Simulation summary

r2SCAN gives Cu<sub>3</sub>Sb in I-43d, no. 220 a density of 8.35 g/cm³, an energy above competing phases of 90 meV/atom, a cohesive energy of 3.47 eV/atom and a states at Fermi level of 0.21 per eV per atom.